{"compound": "CuCa", "space_group": "P63/mmc", "system": "on the lattice of SrCu", "method": "PBEsol", "bulk modulus [GPa]": 12}
{"compound": "SnHf2SSe5", "space_group": "P3m1", "method": "rev-vdW-DF2", "energy of formation [eV/atom]": -1.07}
{"compound": "Pt7Ni5", "space_group": "Pmm2", "system": "-1% biaxial strain in the (010) plane", "method": "PBEsol", "volume [Å³/atom]": 13.2}
{"compound": "In2Fe3B2", "space_group": "Cmmm", "system": "spins alternating (001) planes", "method": "r2SCAN", "remark": "doubtful: it includes the strain energy of another functional's geometry", "energy relative to the ferromagnetic start [meV per Fe atom]": 12.14}
{"compound": "BiInSb2S3Te3", "space_group": "Pm", "method": "PBE0", "calculated band gap [eV]": 1.05}
{"compound": "Ga2ZnCuAu4", "space_group": "P4/mmm", "method": "PBEsol", "calculated band gap [eV]": 0.00}
{"compound": "MnBa2P2O8", "space_group": "C2/m", "system": "+1.6% biaxial strain in the (001) plane, other dimensions held", "method": "GAM", "net moment [μB/atom]": 0.38}
{"compound": "MoVN2", "space_group": "Pmma", "method": "PBEsol", "volume [Å³/atom]": 9.1}
{"compound": "RuIr3", "space_group": "Pm-3m", "method": "r2SCAN", "density of states within about 0.2 eV of the Fermi level [states/eV per atom]": 0.912, "mean Fermi velocity [10⁵ m/s]": 6.826}
{"compound": "Nb2W3Ta2", "space_group": "R-3m", "method": "HSE06", "energy of formation [eV/atom]": -0.04}
{"compound": "PuO", "space_group": "R-3m", "system": "+1.6% uniaxial strain along [1-100]", "method": "PBEsol", "lattice constant c [Å]": 8.499, "density [g/cm³]": 15.24, "mean distance to the nearest neighbour [Å]": 2.417, "shortest distance from O to its first shell of neighbours [Å]": 2.417, "longest distance from O to its first shell of neighbours [Å]": 2.427, "mean transverse strain [%]": -0.469, "experimental value": "unstrained PuO (cubic, Fm-3m): density 14 g/cm³ (298 K)"}
{"compound": "Ni2PtMn", "space_group": "P4/mmm", "method": "PBEsol", "energy of formation [eV/atom]": -0.20}
{"compound": "BaCuBi", "space_group": "P63/mmc", "method": "MACE-MPA-0 (machine-learned potential)", "shear modulus (Hill average) [GPa]": 23.67, "Young's modulus (Hill average) [GPa]": 58.94, "elastic constant C11 [GPa]": 82.07, "elastic constant C12 [GPa]": 28.79, "elastic constant C13 [GPa]": 22.65, "elastic constant C33 [GPa]": 48.16}
{"compound": "Au3Sn", "space_group": "I4/mmm", "method": "r2SCAN+rVV10", "reflectance at 589 nm [%]": 75.86, "refractive index at 589 nm": 2.017, "extinction coefficient at 589 nm": 4.931, "refractive index at 193 nm": 1.289, "extinction coefficient at 193 nm": 1.834}
{"compound": "RhKF6", "space_group": "R-3", "system": "+2% biaxial strain in the (10-10) plane", "method": "PBEsol", "density of states within about 0.2 eV of the Fermi level [states/eV per atom]": 0.842, "spin polarisation near the Fermi level [%]": -99.98, "largest spin moment on one atom [μB]": 1.164, "energy relative to the unstrained cell [meV/atom]": 0.159, "mean in-plane stress, positive in tension [GPa]": 0.614}
{"compound": "La2TiZnSb2O2", "space_group": "P-4m2", "method": "HSE06", "calculated band gap [eV]": 0.00}